DFT (PBEsol) run on half-Heusler ScPdBi finished: formation energy from the elements = -0.86 eV/atom
SevenNet-l3i5 (machine-learned potential) run on Cs3H2F in Immm finished: VRH shear modulus G = 4.23 GPa, VRH Young's modulus = 9.98 GPa, isotropic Poisson ratio (VRH) = 0.180, longitudinal acoustic velocity (polycrystalline average) = 1.760 km/s, polycrystalline transverse sound velocity = 1.099 km/s, elastic-constant Debye temperature T_D = 112.2 K
HSE06 hybrid DFT run on rhombohedral CdHg3ZnS5 in R3m finished: calculated bandgap energy = 0.90 eV
MS2 run on tetragonal CdMg2Cu2 in I4/mmm (remark: doubtful) finished: DOS within ~0.2 eV of E_F = 0.322 states/eV per atom
HSE06+D3(BJ) run on rhombohedral magnesium telluride (MgTe) in R-3m, (0001)-plane biaxial strain: +1%, cell clamped out of plane (remark: without LO-TO splitting) finished: highest-frequency Γ mode without LO–TO splitting = 265 cm^-1
DFT (PBEsol) run on monoclinic HfTaSi2O7 in C2 finished: formation energy from the elements = -2.62 eV/atom
HSE12 run on trigonal silver aluminium sulfide (AgAlS2) in P3m1 finished: calculated E_g^dir = 3.288 eV [experiment: AgAlS2 (chalcopyrite, I-42d): band gap 3.13 eV]
vdW-DF2 run on tetragonal BaCdGa3 in I-4m2 finished: DOS within ~0.2 eV of E_F = 0.431 states/eV per atom